Cs3CuF6 [P-1], at p = 4 GPa; PET-OMat-S (machine-learned potential) (remark: without LO-TO splitting); highest optical phonon frequency at Γ: 478 1/cm
AsGeNa [P63mc]; PET-OMat-S (machine-learned potential) (remark: without LO-TO splitting); highest optical phonon frequency at Γ: 261 1/cm
CGePb2 [R3m]; PBEsol (remark: without LO-TO splitting); highest optical phonon frequency at Γ: 474 1/cm
AgCuGa2 [I-4m2]; PBEsol (remark: without LO-TO splitting); highest optical phonon frequency at Γ: 181 1/cm
TiAs [P-6m2], -2% biaxial strain in the (0001) plane; MACE-MPA-0 (machine-learned potential) (remark: without LO-TO splitting); highest optical phonon frequency at Γ: 228 1/cm
2H-TaSe2 [P63/mmc], +1.6% uniaxial strain along [1-100], other dimensions held; rVV10 (remark: without LO-TO splitting); highest optical phonon frequency at Γ: 245 1/cm
AsCdGaS [R3m]; LDA (remark: without LO-TO splitting); highest optical phonon frequency at Γ: 322 1/cm
AsSc4Se3 [Cmmm]; LDA (remark: without LO-TO splitting); highest optical phonon frequency at Γ: 275 1/cm